Calculated properties

1. hydroxylated (-111) face of monoclinic-phase ZrO2 bearing 4.5 bridging OH groups per square nanometer, O atom (bonded to H and C, and to Zr of the surface; donating an H bond to O) of intact adsorbed BuOH, adsorbed at an areal density of 0.75/nm²: PBEsol ΔSCF on r2SCAN+rVV10 geometries (remark: its lab check passed, but had no case like this; a bond of the surface opens) binding energy Eb of the oxygen 1s level with respect to the vacuum level of the surface without adsorbates (calibrated to one measured line) 537.18 eV, O 1s BE shift from the substrate signal 2.35 eV
2. fluorinated anatase TiO2 (101), terminal F density 5.2 nm⁻², bridging F density 5.2 nm⁻², O atom (bonded to H and C, and to Ti of the surface; donating an H bond to F) of intact adsorbed iPrOH, adsorbed at an areal density of 0.86/nm²: HSE06 ΔSCF on r2SCAN+rVV10 geometries (remark: its lab check passed, but had no case like this) binding energy Eb of the oxygen 1s level with respect to the vacuum level of the surface without adsorbates (calibrated to one measured line) 539.55 eV, O 1s BE shift from the substrate signal 2.02 eV
3. α-cristobalite SiO2(101) with 4.9 single silanols per nm², O atom (in C3H8O2V; bonded to C and V; accepting an H bond from O) of the adsorbed product of the step O-VO(OiPr)2* → O-VHO(OiPr)* + Me2C=O (earlier: VO(OiPr)3 binds at O-H and loses OiPr as iPrOH), coverage 0.61 per nm²: PBEsol ΔSCF on r2SCAN+rVV10 geometries (remark: its lab check passed, but had no case like this; the product may have lower forms) binding energy Eb of the oxygen 1s level with respect to the vacuum level of the surface without adsorbates (calibrated to one measured line) 537.85 eV, O 1s BE shift from the substrate signal -0.09 eV
4. amorphous SiO2 sandwiched between W(110) electrodes with 1.8 additional O atoms/nm², O atom (bonded to 2 Si at 1.61 to 1.67 Å with an angle of 126°; 2.4 Å from the defect's centre; 3.4 Å into the amorphous SiO2 from the electrode's outer plane) at an O vacancy (1.7 Å into the amorphous SiO2 from the electrode's outer plane) in a stack: LAK ΔSCF on r2SCAN geometries (remark: atoms' shifts narrowly missed their lab check; one small model of the interface; the stack has a lower, rebuilt form; the oxide's binding energies are probably too high) O 1s core-electron binding energy (CEBE) from the Fermi level, with one-line calibration to experiment 531.95 eV
5. bare monoclinic HfO2(-111), surface O atom (bonded to 3 Hf, and to Si of the adsorbate; 0.5 Å below the adsorbate-free surface's top heavy atom) beside intact adsorbed SiH(NMe2)3, coverage 0.76 per nm²: r2SCAN ΔSCF on r2SCAN+rVV10 geometries (remark: its lab check passed, but had no case like this) binding energy Eb of the oxygen 1s level with respect to the vacuum level of the surface without adsorbates (calibrated to one measured line) 536.01 eV, O 1s BE shift from the substrate signal 0.53 eV, initial-state contribution to the O 1s core-level shift relative to the substrate peak 0.22 eV, core-hole screening contribution to the O 1s BE shift relative to the substrate signal 0.31 eV
6. adsorbate-free β-Ga2O3(010), surface O atom (bonded to H and 2 Ga; 0.1 Å below the adsorbate-free surface's top heavy atom) beside reacted HCOOH (split into CHO2 (on Ga) and H (on O)), adsorbed at an areal density of 0.73/nm²: PBEsol ΔSCF on r2SCAN+rVV10 geometries (remark: its lab check passed, but had no case like this; the surface is metastable, as it has a lower form; other products may be lower) binding energy Eb of the oxygen 1s level with respect to the vacuum level of the surface without adsorbates (calibrated to one measured line) 538.57 eV, O 1s BE shift from the substrate signal 2.15 eV
7. clean (10-10) surface of wurtzite ZnO, surface O atom (bonded to 3 Zn, and to Al of the adsorbate; 0.8 Å below the adsorbate-free surface's top heavy atom) beside the adsorbed product of the step AlMe2* → AlMe* + Me* (earlier: AlMe3 monomer dissociates at its bond to Me), adsorbed at an areal density of 0.75/nm²: HSE06 ΔSCF on r2SCAN+rVV10 geometries (remark: its lab check passed, but had no case like this; the product may have lower forms) binding energy Eb of the oxygen 1s level with respect to the vacuum level of the surface without adsorbates (calibrated to one measured line) 536.02 eV, O 1s BE shift from the substrate signal 0.65 eV
8. clean α-Al2O3(0001), O atom (in C11H10Co2O5; bonded to C; one of 5 alike) of the adsorbed product of the step CCTBA → CO* + C11H10Co2O5* (CCTBA dissociates at its Co-C bond), adsorbed at an areal density of 0.73/nm²: r2SCAN ΔSCF on r2SCAN+rVV10 geometries (remark: its lab check passed, but had no case like this; the product may have lower forms; less sure, as electrons probably drifted into a level that the hole pulls down) binding energy Eb of the oxygen 1s level with respect to the vacuum level of the surface without adsorbates (calibrated to one measured line) 538.28 eV, O 1s BE shift from the substrate signal 2.95 eV, core-hole screening contribution to the O 1s BE shift relative to the substrate signal -0.24 eV